DFT results

PBEsol gives Y/P co-doped tetragonal Hf0.5Zr0.5O2 (P42/nmc) with 3.12% Y and 3.12% P on the cation sites (fully relaxed, single Hf15Zr15YPO64 SQS) (remark: the same calculation in r2SCAN+rVV10 missed its lab check; linear only in small fields; functionals disagree widely) a mean static permittivity (at fixed strain) of 51.1, a lowest principal static permittivity (at fixed strain) of 24.7, a middle principal static permittivity (at fixed strain) of 57.2 and a highest principal static permittivity (at fixed strain) of 71.3. r2SCAN+rVV10 gives Hf0.5Zr0.5O2:Y,F (P21/c monoclinic) with 12.5% cation-site Y and 6.25% anion-site F (fully relaxed, single Hf14Zr14Y4O60F4 SQS) a mean static permittivity (at fixed strain) of 17.5, a lowest principal static permittivity (at fixed strain) of 14.9, a middle principal static permittivity (at fixed strain) of 18.4 and a highest principal static permittivity (at fixed strain) of 19.3. HSE06 gives polar orthorhombic (Pca21) Hf0.5Zr0.5O2 with La on 6.25% of the cation sites, Gd on 6.25% of the cation sites and compensating vacancies on 3.12% of the O sites (stress-free, one quasi-random Hf14Zr14La2Gd2O62 cell) a mean static permittivity (at fixed strain) of 24.4, a static permittivity along the long axis a (at fixed strain) of 21.0, a static permittivity along b (at fixed strain) of 24.9 and a static permittivity along the polar axis c (at fixed strain) of 27.3. HSE06 gives praseodymium-doped ZrO2, monoclinic P21/c polymorph, 18.8% cation-site substitution, 4.69% of O sites vacant as compensation (fully relaxed, single Zr26Pr6O61 SQS) a mean static permittivity (at fixed strain) of 20.4, a lowest principal static permittivity (at fixed strain) of 18.0, a middle principal static permittivity (at fixed strain) of 20.7 and a highest principal static permittivity (at fixed strain) of 22.5. r2SCAN+rVV10 gives monoclinic (P21/c) ZrO2 with Ho on 12.5% of the cation sites and compensating vacancies on 3.12% of the O sites (stress-free, one quasi-random Zr28Ho4O62 cell) a mean static permittivity (at fixed strain) of 19.3, a lowest principal static permittivity (at fixed strain) of 16.6, a middle principal static permittivity (at fixed strain) of 19.9 and a highest principal static permittivity (at fixed strain) of 21.5. r2SCAN+rVV10 with PBEsol's Born charges and ε∞ gives an anatase-phase TiO2/GeO2 superlattice with (001) interfaces (5/1 layers, no applied stress, I-4m2, ideal anatase a, b, c with a ≤ b, uniform domain at 0 K, clamped) (remark: this method missed its lab check) a mean static permittivity of 33.6, a static permittivity normal to the layers of 20.1, a static permittivity along a of 40.4, a static permittivity along b of 40.4 and a static permittivity along c of 20.1. PBEsol predicts that rocksalt MgO with 1 substitutional Hf_Mg and 1 V_Mg per 16 f.u. (most stable ordering found, relaxed to zero stress, space group I4/mmm, pc axes ordered a ≤ b ≤ c, single domain at 0 K, clamped lattice) (remark: the same calculation in r2SCAN+rVV10 missed its lab check; r2SCAN+rVV10 misses the rise in permittivity seen in real (Be,Mg)O films) has a mean static permittivity of 11.7, a static permittivity along a of 11.5, a static permittivity along b of 11.5 and a static permittivity along c of 12.1. LDA predicts that perovskite-type BaZrO3 in which germanium replaces 1 of the zirconium atoms in 8 formula units (fully relaxed, space group C2/m, pseudocubic a ≤ b ≤ c, single-domain response at constant strain, 0 K) (remark: the same calculation in r2SCAN+rVV10 missed its lab check; its symmetry isn't settled) has a mean static permittivity of 45.8, a static permittivity along a of 46.9, a static permittivity along b of 45.3 and a static permittivity along c of 45.3. HSE06 gives monoclinic (P21/c) HfO2 with Y on 6.25% of the cation sites and compensating vacancies on 1.56% of the O sites, with the dopants filling adjacent cation planes in turn, normal to the polar phase's b axis (stress-free, Hf30Y2O63 cell) a mean static permittivity (at fixed strain) of 16.9, a lowest principal static permittivity (at fixed strain) of 14.5, a middle principal static permittivity (at fixed strain) of 17.5 and a highest principal static permittivity (at fixed strain) of 18.7. LDA gives rocksalt MgO with 2 Ge_Mg and 2 V_Mg per 16 f.u. (most stable ordering found, relaxed to zero stress, space group P4/mmm, pc axes ordered a ≤ b ≤ c, single domain at 0 K, clamped lattice) (remark: the same calculation in r2SCAN+rVV10 missed its lab check; a very soft mode makes the permittivity uncertain along one axis; functionals disagree over twofold along one direction; functionals disagree on whether it's polar; r2SCAN+rVV10 misses the rise in permittivity seen in real (Be,Mg)O films) a mean static permittivity of 49.9, a static permittivity along a of 131, a static permittivity along b of 9.13 and a static permittivity along c of 9.13. r2SCAN+rVV10 with PBEsol's Born charges and ε∞ predicts that potassium-substituted perovskite CaTiO3 with 1 O vacancy, 2 K for Ca per 8 formula units (lowest-energy config. found, stress = 0, SG Pm, pseudocubic a ≤ b ≤ c, single domain, 0 K, const. strain) (remark: this method missed its lab check; the perovskite cell's tilts and polarity may come from its cation order; a very soft mode makes the permittivity uncertain along one axis; functionals disagree over twofold along one direction; the cell is polar, so this may be a frozen ferroelectric's response; r2SCAN+rVV10 overestimates undoped CaTiO3's permittivity) has a mean static permittivity of 245, a static permittivity along a of 500, a static permittivity along b of 118 and a static permittivity along c of 114. r2SCAN gives t-phase Hf0.5Zr0.5O2 (P42/nmc) with 6.25% Ba (cation-site basis) and 3.12% compensating O vacancies (O-site basis) (epitaxial constraint: polar phase (001), biaxial strain 0%, orientation of lowest energy for this phase, 1 SQS, Hf15Zr15Ba2O62) (remark: the same calculation in r2SCAN+rVV10 missed its lab check; the tetragonal cell is distorted, and is tetragonal only on average) a mean static permittivity (at fixed strain) of 28.2, a static permittivity normal to the film (at fixed strain, with its fourfold axis in the film's plane) of 32.3, a lowest principal static permittivity (at fixed strain) of 23.1, a middle principal static permittivity (at fixed strain) of 29.1 and a highest principal static permittivity (at fixed strain) of 32.3. HSE06 gives P21/c monoclinic ZrO2 with 3.12% La and 3.12% Sc cation-site substitution and 1.56% compensating O-site vacancies (fully relaxed, single Zr30LaScO63 SQS) a mean static permittivity (at fixed strain) of 19.7, a lowest principal static permittivity (at fixed strain) of 16.9, a middle principal static permittivity (at fixed strain) of 20.5 and a highest principal static permittivity (at fixed strain) of 21.7. PBEsol predicts that polar Pca2₁ HfO2 with cation-site Gd and anion-site F fractions of 12.5% and 6.25% respectively (fully relaxed, single Hf28Gd4O60F4 SQS) has a mean static permittivity (at fixed strain) of 21.8, a static permittivity along the long axis a (at fixed strain) of 19.7, a static permittivity along b (at fixed strain) of 23.2 and a static permittivity along the polar axis c (at fixed strain) of 22.7. HSE06 gives Y/Mo co-doped tetragonal Hf0.5Zr0.5O2 (P42/nmc) with 12.5% Y and 6.25% Mo on the cation sites (fully relaxed, single Hf13Zr13Y4Mo2O64 SQS) (remark: the same calculation in r2SCAN+rVV10 missed its lab check; the tetragonal cell is distorted, and is tetragonal only on average) a mean static permittivity (at fixed strain) of 32.5, a lowest principal static permittivity (at fixed strain) of 22.9, a middle principal static permittivity (at fixed strain) of 34.8 and a highest principal static permittivity (at fixed strain) of 39.7. PBEsol gives HfO2 in the polar orthorhombic Pca2_1 structure with Mg replacing 3.12% of the cations and O vacancies on 1.56% (compensating) and 3.12% (uncompensated) of the O sites (fully relaxed, single Hf31MgO61 SQS) (remark: not checked against measurements) a mean static permittivity (at fixed strain) of 22.3, a mean optical permittivity of 5.45, a static permittivity along the long axis a (at fixed strain) of 19.9, a static permittivity along b (at fixed strain) of 24.0 and a static permittivity along the polar axis c (at fixed strain) of 23.1. r2SCAN+rVV10 gives t-Hf0.5Zr0.5O2 (P42/nmc) with 3.12% N on the anion sites and 1.56% compensating O vacancies (per O site) (epitaxial constraint: polar phase (111), biaxial strain 0%, orientation of lowest energy for this phase, 1 SQS, Hf16Zr16O61N2) (remark: this method missed its lab check; linear only in small fields) a mean static permittivity (at fixed strain) of 56.4, a static permittivity normal to the film (at fixed strain, with its fourfold axis at about 55° to the film's normal) of 64.6, a lowest principal static permittivity (at fixed strain) of 19.5, a middle principal static permittivity (at fixed strain) of 64.4 and a highest principal static permittivity (at fixed strain) of 85.2. HSE06 predicts that Al-P co-doped m-HfO2 (P21/c), 9.38 cat% Al and 9.38 cat% P (fully relaxed, single Hf26Al3P3O64 SQS) has a mean static permittivity (at fixed strain) of 17.2, a lowest principal static permittivity (at fixed strain) of 14.2, a middle principal static permittivity (at fixed strain) of 16.3 and a highest principal static permittivity (at fixed strain) of 21.0. PBEsol predicts that monoclinic (P21/c) Hf0.25Zr0.75O2 with Ba on 3.12% of the cation sites and compensating vacancies on 1.56% of the O sites (stress-free, one quasi-random Zr24Hf7BaO63 cell) has a mean static permittivity (at fixed strain) of 20.5, a lowest principal static permittivity (at fixed strain) of 16.9, a middle principal static permittivity (at fixed strain) of 21.8 and a highest principal static permittivity (at fixed strain) of 22.8. PBEsol gives anatase TiO2 co-doped with 1 Y and 1 V on Ti sites per 16 formula units (lowest in energy of the arrangements tried, relaxed to σ_ij = 0, P1 space group, ideal anatase frame with a ≤ b, one domain, fixed-strain response at 0 K) (remark: the same calculation in r2SCAN+rVV10 missed its lab check; the cell is polar, so this may be a frozen ferroelectric's response) a mean static permittivity of 45.8, a static permittivity along a of 50.0, a static permittivity along b of 57.0 and a static permittivity along c of 30.2. HSE06 predicts that tetragonal (P42/nmc) Hf0.5Zr0.5O2 with La on 3.12% of the cation sites and P on 3.12% of the cation sites (stress-free, one quasi-random Hf15Zr15LaPO64 cell) (remark: the same calculation in r2SCAN+rVV10 missed its lab check; the tetragonal cell is distorted, and is tetragonal only on average; linear only in small fields) has a mean static permittivity (at fixed strain) of 37.6, a lowest principal static permittivity (at fixed strain) of 21.9, a middle principal static permittivity (at fixed strain) of 43.9 and a highest principal static permittivity (at fixed strain) of 47.0. HSE06 predicts that La-P co-doped m-Hf0.5Zr0.5O2 (P21/c), 9.38 cat% La and 9.38 cat% P (fully relaxed, single Hf13Zr13La3P3O64 SQS) has a mean static permittivity (at fixed strain) of 22.5, a lowest principal static permittivity (at fixed strain) of 18.3, a middle principal static permittivity (at fixed strain) of 21.7 and a highest principal static permittivity (at fixed strain) of 27.4. r2SCAN+rVV10 predicts that monoclinic (P21/c) HfO2 with Sc on 12.5% of the cation sites and Mo on 6.25% of the cation sites (stress-free, one quasi-random Hf26Sc4Mo2O64 cell) has a mean static permittivity (at fixed strain) of 18.9, a lowest principal static permittivity (at fixed strain) of 15.2, a middle principal static permittivity (at fixed strain) of 19.7 and a highest principal static permittivity (at fixed strain) of 21.9. LDA predicts that rocksalt CaO with 8 Ca replaced by Zn in a supercell of 16 formula units (single SQS cell clamped at its stress-free shape and volume, P1 space group, pseudocubic setting with a ≤ b ≤ c, one domain, T = 0 K) (remark: the same calculation in r2SCAN+rVV10 missed its lab check) has a mean static permittivity of 21.2, a static permittivity along a of 20.9, a static permittivity along b of 21.5 and a static permittivity along c of 21.4. HSE06 predicts that Si/Ce co-doped tetragonal Hf0.5Zr0.5O2 (P42/nmc) with 6.25% Si and 6.25% Ce on the cation sites (fully relaxed, single Hf14Zr14Si2Ce2O64 SQS) (remark: the same calculation in r2SCAN+rVV10 missed its lab check; the tetragonal cell is distorted, and is tetragonal only on average; the cell is held, and may deform if free; linear only in small fields; functionals disagree widely) has a mean static permittivity (at fixed strain) of 32.7, a lowest principal static permittivity (at fixed strain) of 19.4, a middle principal static permittivity (at fixed strain) of 39.1 and a highest principal static permittivity (at fixed strain) of 39.6. r2SCAN gives tetragonal (P42/nmc) HfO2 with N on 1.56% of the anion sites and H on 1.56% of the anion sites (stress-free, Hf32O62NH cell) (remark: the same calculation in r2SCAN+rVV10 missed its lab check; functionals disagree widely) a mean static permittivity (at fixed strain) of 114.7, a lowest principal static permittivity (at fixed strain) of 17.9, a middle principal static permittivity (at fixed strain) of 129.4 and a highest principal static permittivity (at fixed strain) of 196.7. r2SCAN gives Y-W co-doped m-ZrO2 (P21/c), 6.25 cat% Y and 3.12 cat% W (fully relaxed, single Zr29Y2WO64 SQS) a mean static permittivity (at fixed strain) of 20.7, a lowest principal static permittivity (at fixed strain) of 16.7, a middle principal static permittivity (at fixed strain) of 21.7 and a highest principal static permittivity (at fixed strain) of 23.6. HSE06 predicts that monoclinic (P21/c) Hf0.5Zr0.5O2 with Al on 6.25% of the cation sites and Cl on 3.12% of the anion sites (stress-free, one quasi-random Hf15Zr15Al2O62Cl2 cell) has a mean static permittivity (at fixed strain) of 18.3, a lowest principal static permittivity (at fixed strain) of 15.9, a middle principal static permittivity (at fixed strain) of 18.9 and a highest principal static permittivity (at fixed strain) of 20.2. LDA predicts that perovskite-type SrTiO3 in which barium replaces 4 of the strontium atoms in 8 formula units (one quasi-random cell, (110) film at 0% biaxial strain, space group Cc, pseudocubic axes a ≤ b, single domain at 0 K and fixed strain) (remark: the same calculation in r2SCAN+rVV10 missed its lab check; functionals disagree over twofold along one direction; for one orientation of the dopants; the cell is polar, so this may be a frozen ferroelectric's response; omits the quantum motion that keeps real SrTiO3 non-polar) has a mean static permittivity of 228, a static permittivity normal to the film of 184, a static permittivity along a of 232, a static permittivity along b of 232 and a static permittivity along c of 222. PBEsol gives rocksalt MgO with 4 Al_Mg and 2 V_Mg per 16 f.u. (most stable ordering found, relaxed to zero stress, space group C2/m, pc axes ordered a ≤ b ≤ c, single domain at 0 K, clamped lattice) (remark: the same calculation in r2SCAN+rVV10 missed its lab check; r2SCAN+rVV10 misses the rise in permittivity seen in real (Be,Mg)O films) a mean static permittivity of 18.2, a static permittivity along a of 34.0, a static permittivity along b of 10.0 and a static permittivity along c of 10.6. r2SCAN+rVV10 with PBEsol's Born charges and ε∞ gives perovskite SrTiO3 with 6 Ca for Sr and 6 Hf for Ti in 8 formula units (one quasi-random cell, stress-free, space group P1, pseudocubic axes a ≤ b ≤ c, single domain at 0 K and fixed strain) (remark: this method missed its lab check; the perovskite cell's tilts and polarity may come from its cation order; the cell is polar, so this may be a frozen ferroelectric's response; omits the quantum motion that keeps real SrTiO3 non-polar) a mean static permittivity of 36.0, a static permittivity along a of 45.6, a static permittivity along b of 36.1 and a static permittivity along c of 26.5. PBEsol gives ZrO2:Al,H (P21/c monoclinic) with 3.12% cation-site Al and 1.56% anion-site H (fully relaxed, single Zr31AlO63H SQS) a mean static permittivity (at fixed strain) of 20.0, a lowest principal static permittivity (at fixed strain) of 16.5, a middle principal static permittivity (at fixed strain) of 21.0 and a highest principal static permittivity (at fixed strain) of 22.6.